compound, case, method, remark, thermodynamic transition level ε(+1/0) relative to the valence band maximum of amorphous ZrO2 [eV], thermodynamic transition level ε(0/-1) relative to the valence band maximum of amorphous ZrO2 [eV]
interstitial H near the a-ZrO2/a-Al2O3 interface, "distance to interface 2 = 1.6 Å, in a-ZrO2, CN(O) = 1 at q = +1, CN(Zr) = 2 at q = -1", HISS, "one site in one model; a metastable level in HSE06; the H stays a proton, with its electrons on the stack's own atoms; its depth differs with its charge; the same calculation in HSE06 missed its lab check", 5.46, 2.78